Simulation summary

At the HSE06 on r2SCAN geometries level, an O atom (bonded to 1 In and 3 Zn; 3.74 Å from the defect) at interstitial H (charge -1; as H on metal; nearest metals Zn at 1.6 Å, Zn at 1.7 Å, Zn at 2.6 Å, Zn at 2.6 Å and Zn at 2.8 Å) in amorphous In-Zn oxide (In:Zn = 1:3) (remark: such values missed their lab check; a learned potential made the glass; usually not the lowest form at this charge; includes a lasting rearrangement of the glass) shows a nuclear quadrupole coupling constant C_Q of ¹⁷O of -4.28 MHz.
At the r2SCAN on HSE06 geometries level, Cl<sub>O</sub> in monoclinic ZrO<sub>2</sub> (charge 0, spin 1/2, on the O site with 3 Zr at a mean 2.09 Å, about C1 symmetry, nucleus: Cl with 3 Zr at 2.44 to 2.60 Å and 3 O at 2.64 to 2.71 Å, part of the defect, 2.44 Å from the atom with the most spin) shows an eQV_zz/h for ³⁵Cl of 9.72 MHz and an atomic spin population (Voronoi partitioning) of 0.014 electrons.